First-principles data

[r²SCAN] rhombohedral RuNi2Cu (R3m), (11-20) surface, 6.4 Å thick film: E_vac − EF = 4.39 eV
[MACE-MPA-0 (machine-learned potential)] orthorhombic Zr3GeO8 (Fmm2), O-site H (4-fold site), 1 out of 16: substitution energy E_sub = 3.29 eV
[AM05] orthorhombic trilead tetraoxide (Pbam), Pb-site Nb (site 1 of 2), 1 out of 12 (remark: doubtful): total spin magnetic moment of the cell = 0.498 μB, largest on-site spin moment = 0.111 μB
[mTASK] 1T-silicon ditelluride (P-3m1): D(E) averaged from about 0.4 eV below to about 0.4 eV above EF = 0.254 states/eV per atom
[PBEsol] Ti5Ga3 (C2/c), neutral Ga vacancy (next to 2 Ga and 8 Ti), 32-atom cell (remark: doubtful: it relaxed to a cell whose proportions differ from the given one's by over 8%): D(E) averaged from about 0.4 eV below to about 0.4 eV above EF = 1.127 states/eV per atom, spin polarization near the Fermi level = -4.59 %, total spin magnetic moment of the cell = 9.739 μB, largest on-site spin moment = 0.669 μB
[r²SCAN] monoclinic Zr2TaMoC4 (P2/m): D(E) averaged from about 0.4 eV below to about 0.4 eV above EF = 0.317 states/eV per atom
[N12] cubic Sc2Ni2O7 (Fd-3m), Ni-site Co, 1 out of 8 (remark: doubtful: it includes the strain energy of another functional's geometry): substitution energy E_sub = -0.54 eV
[PBEsol] wolframite-type nickel(II) molybdate (P2/c) (remark: not the ground state): mean atomic volume = 10.2 Å^3/atom